With GGA-PBEsol, we obtain for BaPdCuGa (R3m) a bulk elastic modulus of 57 GPa.
With HSE06, we obtain for A15 V₃Sn a softest optical mode frequency at q = 0 (negative if unstable) of 92.81 cm-1.
Calculations on MgSnPAs (I2₁2₁2₁) with PET-OMat-S (machine-learned potential) yield a softest optical mode frequency at q = 0 (negative if unstable) of 74.65 cm-1.
With SevenNet-l3i5 (machine-learned potential), we obtain for Rb2NbBr2I4 (I4/mmm) a volume per atom of 41.1 Å³/atom.
Calculations on thallium bismuth sulfide (TlBiS₂) (R3m) with WC yield a ΔEf of -0.41 eV per atom.
With PET-MAD-S 1.6 (machine-learned potential), we obtain for silver bismuth gallium selenide (Ag₃BiGa₂Se₆) (I4̄) a softest optical mode frequency at q = 0 (negative if unstable) of -27.14 cm-1.
With r²SCAN, we obtain for niobium molybdenum lead germanide (Nb₃Mo₃PbGe) (R3) (+2% [0001] uniaxial strain) an a of 7.223 Å, a lattice parameter c of 9.101 Å, a theoretical density of 10.25 g/cm^3, a mean nearest-neighbor separation of 2.594 Å, a shortest Ge–X distance (X in the first shell) of 2.841 Å and a d_max from Ge to its first coordination shell of 2.891 Å.
With r²SCAN, we obtain for palladium arsenide (Pd₂As) (Cmc2₁) ((001) plane strained biaxially by -1.2%) an electronic DOS in a window of about ±0.4 eV centered on the Fermi energy of 0.359 states/eV per atom, a strain energy of 1.983 meV/atom and an average in-plane stress (σxx + σyy)/2 (tensile > 0) of -1.646 GPa.
Calculations on the Pt-Cu-Tl compound PtCu₆Tl (P6̄m2) with r2SCAN-L yield a theoretical energy gap of 0.00 eV.
Calculations on cubic ScPb2TaO6 (Fm-3m) (at 3 GPa) with AM05 yield a theoretical smallest direct gap of 2.551 eV.
Calculations on the Rh-Ag compound Rh₇Ag (Fm3̄m) with BEEF-vdW yield an electronic DOS in a window of about ±0.2 eV centered on the Fermi energy of 1.704 states/eV per atom, a polycrystalline shear modulus in the Voigt-Reuss-Hill approximation of 105.7 GPa, a Young's modulus E in the Hill approximation of 270.8 GPa, a C11 of 299.9 GPa, a C12 of 159.7 GPa and a C44 of 139.2 GPa.
With MACE-MPA-0 (machine-learned potential), we obtain for KTiF₂Cl₂ (P4/mmm) a volume per atom of 21.7 Å³/atom.